Mg2Cd2Te3Se (C2); r2SCAN+rVV10 and r2SCAN; C46 0.0 GPa
BaTiSi3O9 (P-6c2); r2SCAN; C11 196 GPa; C12 69.3 GPa; C13 84.0 GPa; C33 223 GPa; C44 59.4 GPa
Rb6HgSe4 (P6_3mc, #186); r2SCAN+rVV10 and r2SCAN; C11 36.2 GPa; C12 16.7 GPa; C13 15.0 GPa; C33 20.0 GPa; C44 9.4 GPa
MgMnCr4Se8 (F-43m, #216); r2SCAN and HSE06; C11 99.9 GPa; C12 60.1 GPa; C44 37.6 GPa
CaZn3F8 (Cm, #8); r2SCAN; C44 22.9 GPa; C55 23.6 GPa; C66 22.7 GPa; C15 3.9 GPa; C25 10.3 GPa; C35 3.2 GPa
Ca8N4S (F-43m); r2SCAN; C11 63.9 GPa; C12 50.1 GPa; C44 27.9 GPa
Mg3Se2S (Cc, #9); r2SCAN+rVV10 and r2SCAN; C46 -8.3 GPa
In3PO4 (P6_3, #173); r2SCAN; C11 32.2 GPa; C12 6.3 GPa; C13 11.8 GPa; C33 51.9 GPa; C44 20.8 GPa
Ba2MgAsP (Cmc2_1, #36); r2SCAN+rVV10 and r2SCAN; C11 81.9 GPa; C12 22.5 GPa; C13 26.5 GPa; C22 62.2 GPa; C23 29.5 GPa; C33 64.3 GPa
BaCuF4 (Cmc2_1, #36); r2SCAN and HSE06; C11 103 GPa; C12 31.6 GPa; C13 53.6 GPa; C22 98.7 GPa; C23 37.2 GPa; C33 112 GPa
BaLa2Se4 (I-42d, #122); r2SCAN+rVV10 and r2SCAN; C11 112 GPa; C12 34.8 GPa; C13 28.9 GPa; C33 118 GPa; C44 28.3 GPa; C66 22.9 GPa
ZnBeTe2 (Cm, #8); r2SCAN+rVV10 and r2SCAN; C46 7.6 GPa